DFT results

Ge:HfO2 in the antipolar Pbca phase, 18.8 cation% Ge, stress-free, one quasi-random Hf26Ge6O64 cell by GGA-PBEsol (remark: not checked against measurements; the monoclinic phase is strongly distorted) -> total energy relative to monoclinic 111.8 meV per formula unit
rhombohedral BaTiO3 in R3m, substitutional Ga impurity at the Ba site, in the growth that favours it most, with chemical potentials relative to the elements of 0 eV for Ga and -3.36 eV for Ba by r2SCAN with HSE06 band edges (remark: not checked against measurements) -> E_f(q = +1, EF = E_VBM) -0.64 eV, E_f(q = 0, EF = E_VBM) 2.36 eV, E_f(q = -1, EF = E_VBM) 5.06 eV, formation energy with the Fermi level at midgap 1.34 eV
low-density non-crystalline InGaZnO4 (mass density 5.53 g/cm³), O atom (bonded to 2 In, 1 Ga and 1 Zn; 2.84 Å from the defect) at an O vacancy (charge 0; the missing O was bonded to 2 In and 1 Ga; nearest metals Ga at 1.2 Å, In at 1.8 Å, In at 2.6 Å, Ga at 3.3 Å and Zn at 3.6 Å) by LAK on r2SCAN geometries (remark: such values missed their lab check; a learned potential made the glass) -> ¹⁷O C_Q 3.38 MHz
Si, Ag on a lattice site, in its lowest form at each charge by HSE -> formation enthalpy change ΔHf of the defect (q = -2, EF = E_VBM) at +1.5% hydrostatic volumetric strain -42 meV
h-BN, substitutional Zr impurity at the B site by DD-RSH-CAM (remark: less sure for a partly filled d or f shell; this method missed its lab check) -> (1+/0) defect level above the top of the valence band 4.41 eV, donor ionization energy (1+/0) 2.32 eV, acceptor ionization energy (0/1−) 5.30 eV, (0/1−) defect level below the bottom of the conduction band 1.43 eV, (1−/2−) defect level above the top of the valence band 6.40 eV, (1−/2−) defect level below the bottom of the conduction band 0.33 eV
pair of neutral Cu and Kr atoms in vacuum, lowest electronic state found, head-on collision, by centre-of-mass energy by scalar-relativistic MP2 (remark: not checked against measurements) -> distance of closest approach at 1 eV 2.031 Å, distance of closest approach at 3 eV 1.783 Å, distance of closest approach at 10 eV 1.527 Å, distance of closest approach at 30 eV 1.285 Å, distance of closest approach at 100 eV 1.019 Å, distance of closest approach at 300 eV 0.803 Å
OH-terminated amorphous Al2O3 (7.2 OH nm⁻²), reaction C3H4F3S* + H* → CF3C2H4SH at a full inhibitor layer of CF3C2H4SH (bound by CF3C2H4SH + OH* → C3H4SF3* + H2O; 2.7 per nm²), 1.11 nm² cell by transition-state theory on HSE06-D3(BJ)//r2SCAN+rVV10 (remark: r2SCAN+rVV10 missed its lab check on layers' densities and losses; one patch of a glass that a learned potential made; the slab has a lower form) -> Arrhenius Ea,fwd at 250 °C 0.19 eV, log10[k₊ (s⁻¹)] for the forward reaction at 250 °C 11.2, log10(k_rev/s⁻¹) at 250 °C 12.9, Arrhenius activation energy for desorption of the gaseous product at 250 °C 0.81 eV, log10(k_des/s⁻¹) of the gaseous product at 250 °C 10.7
gaseous Fe(iPr-amd), name: (N,N'-diisopropylacetamidinato)iron by binary-encounter-Bethe (BEB) theory on Hartree-Fock orbitals with an ωB97M-V threshold (remark: not checked against measurements; Hartree-Fock's electronic state may differ from DFT's; a ground state's spin is unsure) -> total ionization cross section at an incident electron energy of 8 eV 0.769 Å², total ionization cross section at an incident electron energy of 10 eV 1.59 Å², total ionization cross section at an incident electron energy of 12 eV 2.40 Å², total ionization cross section at an incident electron energy of 15 eV 4.47 Å², total ionization cross section at an incident electron energy of 20 eV 9.89 Å², total ionization cross section at an incident electron energy of 30 eV 18.2 Å²
wz-GaN, (0001) film at -1% biaxial strain by r2SCAN+rVV10 -> effective coordination number (ECN) of Ga 4.0, mean bond length at Ga sites 1.934 Å, effective coordination number (ECN) of N 4.0, mean bond length at N sites 1.934 Å
AlAs, substitutional P impurity at the Al site, charge +2, no free-carrier scattering, 1e20 defects/cm³ by HSE06 (partly with r2SCAN force constants) + T-matrix and Boltzmann transport (remark: the same calculation in r2SCAN missed its lab check on dopants that give free carriers; the defect's scattering is probably a little low) -> lattice thermal conductivity at room temperature with defect scattering from force-constant changes only 59.2 W m⁻¹ K⁻¹
gas-phase dissociative ionization e⁻ + GeCl2(NEtMe) → GeCl(NEtMe) + Cl⁺ + 2 e⁻ by PBE0-D3(BJ)//ωB97X-D3(BJ) (remark: not checked against measurements) -> 0 K thermochemical threshold energy 15.08 eV
dissociative ionization of gas-phase Rh(O)H by electron impact to give RhH⁺ + O + 2e⁻ by B2GP-PLYP-D3(BJ)//ωB97X-D3(BJ) (remark: not checked against measurements) -> 0 K thermochemical threshold energy 12.45 eV
SiF3CH3(a) → CH3(a) + SiF3(a) at the Si-terminated NbSi2(10-12) surface by harmonic transition-state theory on rev-vdW-DF2 (remark: this method missed its lab check on barriers; the surface itself rearranges; a much lower path may exist; DFT didn't follow the whole path) -> log₁₀ of the forward rate constant kf (s⁻¹) at 200 °C -0.8, log₁₀ of the forward rate constant kf (s⁻¹) at 300 °C 1.2, log₁₀ of the forward rate constant kf (s⁻¹) at 400 °C 2.7, lg(k_rev/s⁻¹) at 300 °C, site-normalised, unit coverages -0.9, base-10 logarithm of the reactive sticking coefficient at 300 °C -11.8
SrAg2Ge2 in I4/mmm, (111) top surface, current along [1-10], single crystal with fully diffuse surfaces by r2SCAN + a Boltzmann size-effect model (remark: not checked against measurements; its bulk resistivity comes from a calculation that missed its lab check) -> electrical resistivity as a 5 nm thin film at 295 K 33.0 uOhm cm, electrical resistivity as a 10 nm thin film at 295 K 24.3 uOhm cm, electrical resistivity as a 20 nm thin film at 295 K 19.7 uOhm cm
rutile TiO2 with 2 Al for Ti and 1 O vacancy in 16 formula units, lowest arrangement found, (110) film strained 50% of the way to the lattice of MoO2, space group Cm, the ideal rutile cell's axes a ≤ b, single domain at 0 K and fixed strain by r2SCAN+rVV10 with PBEsol's Born charges and ε∞ (remark: this method missed its lab check; the rutile cell can't hold a distortion that may lower it; for one orientation of the dopants; the cell is polar, so this may be a frozen ferroelectric's response; undoped rutile TiO2 comes out much too soft) -> static relative permittivity εr (lowest principal value) 60.3, intermediate principal static dielectric constant 145, largest principal static dielectric constant 178
AlH2Cl adsorbed on Al-terminated γ-TiAl(110) by rev-vdW-DF2 (remark: this method missed its lab check on binding energies; a bond is so stretched that an adsorbate may be little more than its pieces) -> harmonic free energy of adsorption at 10 Pa and 200 °C -0.82 eV, harmonic free energy of adsorption at 10 Pa and 300 °C -0.56 eV, harmonic free energy of adsorption at 10 Pa and 400 °C -0.31 eV
amorphous In-Ga-Zn oxide (In:Ga:Zn = 2:1:3), In atom (neighbours O at 2.05, 2.13, 2.20 and 2.20 Å; nearest metal Zn at 3.18 Å; 3.45 Å from the defect) with the most spin in its sphere at an O vacancy holding one H (charge 0; as H on metal; the missing O was bonded to 2 In and 1 Zn; nearest metals Zn at 1.8 Å, In at 2.1 Å, In at 2.3 Å, In at 3.4 Å and Zn at 3.4 Å) by LAK on r2SCAN geometries (remark: a learned potential made the glass; it may ionize in a larger cell; this form is never the stable one in HSE06) -> site-projected s spin magnetisation (PAW sphere) 0.057 electrons, p-projected spin density integrated over the atomic PAW sphere 0.058 electrons, local d spin magnetization in the PAW sphere 0.011 electrons
gas-phase ligand-exchange reaction WCl6 + SiH2Cl2 → WHCl5 + SiHCl3 by ωB97X-D3(BJ) -> reaction entropy change ΔS at 298 K and a pressure of 1 bar 27.9 J/(mol K), ZPE contribution to the enthalpy of reaction 3.1 kJ/mol
dissociative electron attachment to gas-phase SiF3(NH2) yielding F⁻ and SiF2(NH2) by r2SCAN-D4//ωB97X-D3(BJ) (remark: not checked against measurements) -> 0 K thermochemical threshold energy 3.55 eV
the reaction CH2CH* → CH2C* + H* on Si-terminated C54-TiSi2(111) by RPBE//rev-vdW-DF2 (remark: not checked against measurements) -> reaction energy at infinite separation of the adsorbed species 0.40 eV
Cu native-oxide surrogate, Cu2O(100) with 5.6 bridging OH per square nanometer, inhibitor layer of butanethiol (bound by BuSH + OH* → C4H9S* + H2O), 1.43 nm² cell by HSE06-D3(BJ)//r2SCAN+rVV10 (remark: r2SCAN+rVV10 missed its lab check on layers' densities and losses) -> differential reaction energy per molecule between coverages of 4.2 and 4.9 nm⁻² -1.52 eV, differential reaction energy per molecule between coverages of 4.9 and 5.6 nm⁻² -1.59 eV
InP, substitutional I impurity at the P site, charge +2, no free-carrier scattering by PBEsol (partly with r2SCAN force constants) + T-matrix and Boltzmann transport (remark: the same calculation in r2SCAN missed its lab check on dopants that give free carriers; the defect's scattering is probably a little low) -> defect concentration nd that lowers κL by 10% at room temperature 9.8e+17 cm⁻³, defect concentration nd that lowers κL by 50% at room temperature 2.4e+19 cm⁻³
gas-phase dissociative ionization e⁻ + GeMeF3 → GeMeF2⁺ + F + 2 e⁻ by ωB97M-V//ωB97X-D3(BJ) (remark: not checked against measurements) -> 0 K thermochemical threshold energy 13.72 eV
reaction GaH(AsH3)(g) + e⁻ → GaH(g) + AsH3⁺(g) + 2e⁻ by CCSD(T)//ωB97X-D3(BJ) (remark: not checked against measurements) -> 0 K thermochemical threshold energy 9.83 eV